HSE06 with spin–orbit coupling predicts that negative charge carriers (e⁻) in BaSb₂Xe₅F₂₂ (space group Fmmm, #69) has a Seebeck coefficient at 900 K (doping 1e+18 per cm³) of -662 μV/K, a Seebeck coefficient at 900 K (doping 1e+19 per cm³) of -464 μV/K, a Seebeck coefficient at 900 K (doping 1e+20 per cm³) of -267 μV/K and a Seebeck coefficient at 900 K (doping 1e+21 per cm³) of -79 μV/K.